Calculated properties

## gaseous PMe2(tBu), name: (tert-butyl)dimethylphosphine
PBE0-D3(BJ)//ωB97X-D3(BJ) results
vertical ionization energy: 8.02 eV